Simulation summary

When trigonal Mo2FeKO8 (space group P-3m1) is calculated with r²SCAN+U, the shear modulus is 24 GPa and the Young's modulus is 60 GPa. We ran DFT (r2SCAN) on rhombohedral Zr4Ca4N7 (space group R3m) and found that its density is 4.84 g/cm³, its cohesive energy is 5.91 eV/atom and its states at Fermi level is 0.218 per eV per atom.